Simulation summary

We ran r2SCAN+rVV10 on the band of the wag of H bonded to Hf and Si (mixed with the bend of OH bonded to two Hf; the lower in wavenumber of 2 such; one mode per cell) at the reacting site after the step O-H* + SiH3(NSi2H6) → O-SiH3* + disilazane on hydroxylated (-111)-oriented monoclinic HfO2 surface with 2.3 × 10¹⁴ terminal and 2.3 × 10¹⁴ bridging OH per cm² (cell area 1.3 nm²) (remark: such values missed their lab check in r2SCAN+rVV10; the product may have lower forms) and found that its harmonic wavenumber is 862 cm-1 and its harmonic wavenumber with D in place of H is 629 cm-1.
We ran RPBE//r2SCAN+rVV10 on the reaction Ga(C2H5)3(g) + NH2* → NH(Ga(C2H5)2)* + C2H6(g) (exchange with a surface group; the two bonds swap partners) at a surface Al atom on otherwise H-covered AlN(0001) (H on three top atoms in four, a neighbouring Al bears H, 1.00 nm² cell) (remark: not checked against measurements; the surface rearranged as it relaxed) and found that its reaction energy (from the separated reactants to the separated products) is -0.26 eV, its reaction energy (from the separated reactants to the adsorbed products, before desorption) is -0.07 eV and its desorption energy of the gaseous product is -0.19 eV.
We ran r²SCAN on H_i near the HfO2/SiO2/Si0.75Ge0.25(001) interface (Si0.75Ge0.25 strained to Si) (0.3 Å into the amorphous SiO2 from interface 4, the lower (001) face of Si0.75Ge0.25 against SiO2, bonded to 1 O at charge +1, bonded to 1 Si at charge -1, Fermi level at the VBM of Si0.75Ge0.25, against H2 molecules) (remark: one site in one model; its rebonding leaves an atom further out short of a bond; not checked against measurements) and found that its formation energy (charge 0) is 1.09 eV.
When a B atom (bonded to 3 F, and to O of the surface) of intact adsorbed BF3 on hydroxylated (-111) surface of monoclinic ZrO2 with 4.5 bridging OH groups per nm² (surface coverage 0.75 nm⁻²) is calculated with PBEsol ΔSCF on r2SCAN+rVV10 geometries (remark: not checked against measurements; a bond of the surface opens), the core-level B 1s binding-energy shift (relative to B bonded to 3 F in gaseous BF3) is -3.78 eV.